r²SCAN run on orthorhombic Ga3BNP3 (Amm2, orthorhombic), neutral vacancy on the P sublattice (next to 2 B), 32-atom cell, from the pure elements finished: formation energy = 3.90 eV
rVV10 run on monoclinic Al2Te5 (C2/m, monoclinic), sheet, 2 layers finished: calculated smallest direct gap = 1.110 eV
r²SCAN run on kesterite-type Cu2ZnSnS4, Se atom occupying a Zn lattice site, 1 in 4 finished: calculated widest gap near the Fermi level = 0.276 eV, calculated gap between filled and empty levels = 0.276 eV
GGA-PBEsol run on AuCu3-type UAl3, neutral H in an interstitial position, 32-atom cell finished: largest shift of a host atom = 0.064 Å
r2SCAN-L run on tetragonal Ta2MoWN2 (P4mm, tetragonal) finished: density of states within about 0.4 eV of the Fermi level = 0.240 states/eV per atom
GGA-PBEsol run on orthorhombic Zr5In (Cmmm, orthorhombic), (010) facet, 20.4 Å film finished: surface energy = 1.82 J/m²
PBEsol+D3(BJ)-ATM run on rhombohedral Sb2S2Te (R3m, rhombohedral) finished: lowest optical phonon at the zone centre (negative if imaginary) = 51.84 cm⁻¹
r²SCAN run on cubic ZrPdNiSn (F-43m, cubic), (110) facet, 4.5 Å film finished: density of states within about 0.2 eV of the Fermi level = 0.761 states/eV per atom
HSE06 run on C-type Sc2O3, H atom occupying an O lattice site, 1 in 24 finished: lattice constant a = 9.830 Å, mean distance from the doped site to its 4 nearest neighbours = 2.178 Å, change in volume per atom = 0.177 %
r²SCAN run on Ca2MgAl3 (R-3m), Sn substituting for Al, 1 in 24 finished: density of states within about 0.4 eV of the Fermi level = 0.494 states/eV per atom
DD-RSH-CAM run on triclinic LaTl5S4 (P-1, triclinic), neutral O in an interstitial position, 30-atom cell finished: calculated widest gap near the Fermi level = 1.834 eV, calculated gap between filled and empty levels = 1.834 eV
LDA run on monoclinic Sc4As2SeS (P2/m, monoclinic), neutral vacancy on the As sublattice (site 1 of 2), 32-atom cell, from the pure elements (remark: doubtful: it includes the strain energy of another functional's geometry) finished: formation energy = 3.63 eV
r²SCAN run on hexagonal MgYAu2 (P6_3/mmc, hexagonal) finished: volume = 21.1 Å³ per atom
HSE06 run on orthorhombic Sc2PtPdGa4 (Amm2, orthorhombic), (010) facet, 10.6 Å film (remark: doubtful: it includes the strain energy of another functional's geometry) finished: surface energy = 1.61 J/m²
GGA-PBEsol run on monoclinic Pt7NiSi8 (Pm, monoclinic), Fe atom occupying a Pt lattice site (site 7 of 7), 1 in 14 finished: density of states within about 0.4 eV of the Fermi level = 0.251 states/eV per atom
SevenNet-0 (machine-learned potential) run on orthorhombic CaMg4Rh (Pmma, orthorhombic), neutral vacancy on the Ca sublattice, 48-atom cell, from the pure elements finished: formation energy = 1.68 eV